InCl2I (C2/m) | LDA | calculated VBM–CBM gap: 2.27 eV